compound, symmetry, functional, cv at 298 K [J/g·K]
rhodium(III) oxide(II), -, r2SCAN, 0.349
BiScO3, R-3, r2SCAN, 0.343
rhodonite (manganese metasilicate), -, r²SCAN+U, 0.650
Ca2YBiO6, R3, r2SCAN, 0.428
CuGe2P3, Cc, r2SCAN, 0.433
Ca2Ni3O8, C2/m, r²SCAN+U, 0.600
CaMg(AsO4)F, C2/c, r2SCAN, 0.669
fluorite ceria, -, r2SCAN, 0.359
LaAu2(SO4)4, C2/m, r2SCAN, 0.407
potassium dimolybdate, P-1, r2SCAN, 0.551
Zn2VN3, Cmc21, r2SCAN, 0.492
tellurium trioxide, Pnna, r2SCAN, 0.399
LiLa4AuO8, Cmmm, r2SCAN, 0.329
Ag2InAlO4, P-3m1, r2SCAN, 0.374
AuSiF6, P-1, r²SCAN+rVV10, 0.449
Mg2Ge2As3P, C2, r2SCAN, 0.403